Formula	System	Functional	Remark	⁶⁹Ga isotropic hyperfine coupling [MHz]	Ga-69 dipolar hyperfine constant A_dip (A∥ = A_iso + 2A_dip) [MHz]
hexagonal GaN	As_N–Be_Ga pair, charge 0, spin 1/2, about Cs symmetry, nucleus: Ga with 4 N at 1.97 to 1.98 Å, 3.14 Å from the atom with the most spin	r²SCAN on HSE06 geometries	the isotropic part lacks core polarization; in a test radical the isotropic part was over 25% off the all-electron value	-13.9	0.95